Calculated properties

AgNCO in P21/m, No. 11; DD-PBE0; theoretical direct band gap 5.517 eV
C6H8Br4Hg2N2 in P-1, No. 2; rVV10; theoretical direct band gap 2.316 eV
ordered Hf0.75Ti0.25S2 in R-3m, No. 166; HSE06+D3(BJ); theoretical direct band gap 1.298 eV
YLuC3N6 in Cm, No. 8; DD-PBE0; theoretical direct band gap 4.302 eV; median of the energy distribution of optical transitions 8.854 eV
AgCdAlTe3 in Cm, No. 8, biaxially strained by +1.6% in the (001) plane, cell otherwise fixed; GW (G₀W₀@HSE06); theoretical direct band gap 1.538 eV
Sn2As2Se5 in P-3m1, No. 164; HSE03; theoretical direct band gap 0.512 eV
Sc5AlGaN7 in R3m, No. 160; HSE06; theoretical direct band gap 2.154 eV
SnCd4S3Se2 in C2/m, No. 12; HSE06; theoretical direct band gap 1.772 eV
C8H6N2S6 in P21/c, No. 14, at 1 GPa; HSE06+D3(BJ); theoretical direct band gap 1.223 eV; hole effective mass (harmonic mean over directions) 0.920 m0
C16H4Cl4N4 in P-1, No. 2, biaxial ε_∥ = +0.5%, (001) plane; HSE06+D3(BJ); theoretical direct band gap 2.370 eV; energy difference ΔE with respect to the unstrained lattice 0.049 meV atom⁻¹; mean in-plane stress σ_∥ (positive = tensile) 0.107 GPa
Al2SSe2 in I41md, No. 109; r2SCAN; theoretical direct band gap 3.136 eV
Sr2LuAsO6 in C2/m, No. 12, with the lattice vectors of Sr2LuSbO6; HSE06; theoretical direct band gap 4.468 eV
InNbP2O8 in C2/m, No. 12, at 3 GPa; LDA; theoretical direct band gap 1.857 eV
C18H16Se2 in P21/c, No. 14; PBEsol+D3; theoretical direct band gap 2.499 eV
K2PbCd2Te4 in C2/m, No. 12; HSE06; theoretical direct band gap 2.043 eV
CdSb2S4 in R-3m, No. 166; r2SCAN+D3(BJ); theoretical direct band gap 0.837 eV
Ge5SSe3Te in R3m, at 2 GPa; HSE06; theoretical direct band gap 0.356 eV
NaNbS2 in P-6m2, No. 187, biaxial ε_∥ = -2%, (0001) plane; B1WC; theoretical direct band gap 2.318 eV
AgBiSiSe4 in I-4, No. 82; PBE0; theoretical direct band gap 2.601 eV
CsHSe in P21/m, No. 11; HSE06; theoretical direct band gap 3.672 eV; hole effective mass (harmonic mean over directions) 1.038 m0
Bi3SbV4O16 in P2, No. 3, biaxial ε_∥ = -0.8%, (100) plane; HSE06; theoretical direct band gap 3.008 eV
SbNi2GaO6 in R3, No. 146; evGW0@r2SCAN; theoretical direct band gap 3.063 eV
ScSF in Pmmn; DSH; theoretical direct band gap 4.376 eV
ordered Ga0.5Al0.5Bi in Pmm2, No. 25, biaxial ε_∥ = -1.5%, (001) plane; r2SCANh; theoretical direct band gap 0.184 eV
Ga3Al3P4Sb2 in P3m1, No. 156; r2SCAN+rVV10; theoretical direct band gap 0.246 eV
MgPbSnTe3 in P3m1, No. 156, under uniaxial strain of -1.5% in the [0001] direction; r2SCANh; theoretical direct band gap 1.049 eV
RuGa2 in Fddd, +0.5% biaxial strain in the (001) plane; HSE06; theoretical direct band gap 1.561 eV; energy difference ΔE with respect to the unstrained lattice 0.537 meV atom⁻¹; mean in-plane stress σ_∥ (positive = tensile) 1.513 GPa
Ag2AlGaSe4 in I-4, No. 82, biaxial ε_∥ = +0.8%, (001) plane; HSE06@PBE; theoretical direct band gap 1.768 eV
In6WO12 in R-3, No. 148, under +5.4% shear between [1-100] and [0001]; LDA; theoretical direct band gap 2.000 eV
NaLa2TlTe4 in P2/m, No. 10; HSE06; theoretical direct band gap 1.926 eV; hole effective mass (harmonic mean over directions) 0.297 m0
cadmium metaborate (CdB2O4) in I4/m, No. 87; evGW@r2SCAN; theoretical direct band gap 6.698 eV
Ga6SbN2As5 in Cm; r2SCAN; theoretical direct band gap 0.518 eV